DFT results

BiY3P2 (No. 164); r²SCAN+rVV10; interband contribution to ε_2 at 3 eV 9.6; interband contribution to ε_2 at 5 eV 9.7
Bi6GaCa5 (No. 12); r²SCAN+rVV10; interband contribution to ε_2 at 3 eV 9.4; interband contribution to ε_2 at 5 eV 6.7
Co3FeS4 (P-43m); r2SCAN; interband contribution to ε_2 at 0.5 eV 3.4; interband contribution to ε_2 at 0.75 eV 4.9; interband contribution to ε_2 at 1 eV 8.9; interband contribution to ε_2 at 1.25 eV 5.1; interband contribution to ε_2 at 1.5 eV 9.6; interband contribution to ε_2 at 2 eV 12
PdWB (No. 63); r2SCAN; interband contribution to ε_2 at 0.5 eV 37; interband contribution to ε_2 at 0.75 eV 38; interband contribution to ε_2 at 1 eV 36; interband contribution to ε_2 at 1.25 eV 36; interband contribution to ε_2 at 1.5 eV 34; interband contribution to ε_2 at 2 eV 29
ScPtIn5 (P4/mmm); r2SCAN; interband contribution to ε_2 at 0.5 eV 41; interband contribution to ε_2 at 0.75 eV 34; interband contribution to ε_2 at 1 eV 33; interband contribution to ε_2 at 1.25 eV 30; interband contribution to ε_2 at 1.5 eV 28; interband contribution to ε_2 at 2 eV 27
In4Ir2La3 (No. 174); r2SCAN; interband contribution to ε_2 at 3 eV 12; interband contribution to ε_2 at 5 eV 7.9
MgMnCu4Ga2 (P4/mmm); r2SCAN; interband contribution to ε_2 at 3 eV 17; interband contribution to ε_2 at 5 eV 7.0
AlPd2Mg3Y3 (No. 189); r2SCAN; interband contribution to ε_2 at 3 eV 11; interband contribution to ε_2 at 5 eV 5.9
Zn2Ag4Ba (No. 139); r2SCAN; interband contribution to ε_2 at 0.5 eV 99; interband contribution to ε_2 at 0.75 eV 52; interband contribution to ε_2 at 1 eV 31; interband contribution to ε_2 at 1.25 eV 25; interband contribution to ε_2 at 1.5 eV 24; interband contribution to ε_2 at 2 eV 21
Sn2AgCaS4 (No. 10); r2SCAN; interband contribution to ε_2 at 3 eV 5.0; interband contribution to ε_2 at 5 eV 12
SnGa6In (No. 38); r2SCAN; interband contribution to ε_2 at 0.5 eV 177; interband contribution to ε_2 at 0.75 eV 120; interband contribution to ε_2 at 1 eV 65; interband contribution to ε_2 at 1.25 eV 48; interband contribution to ε_2 at 1.5 eV 36; interband contribution to ε_2 at 2 eV 25
BaMgPt2Si2 (P-3m1); r2SCAN; interband contribution to ε_2 at 3 eV 8.9; interband contribution to ε_2 at 5 eV 6.3
Ir4Ga3Al (P4/mmm); r2SCAN; interband contribution to ε_2 at 3 eV 14; interband contribution to ε_2 at 5 eV 7.2
Hf2Zr3N4 (P-3m1); r2SCAN; interband contribution to ε_2 at 3 eV 6.6; interband contribution to ε_2 at 5 eV 5.6
Rh2Fe3 (No. 123); r2SCAN; interband contribution to ε_2 at 0.5 eV 42; interband contribution to ε_2 at 0.75 eV 36; interband contribution to ε_2 at 1 eV 32; interband contribution to ε_2 at 1.25 eV 25; interband contribution to ε_2 at 1.5 eV 22; interband contribution to ε_2 at 2 eV 28
AuBa2Te2F2 (No. 115); r²SCAN+rVV10; interband contribution to ε_2 at 3 eV 3.1; interband contribution to ε_2 at 5 eV 7.1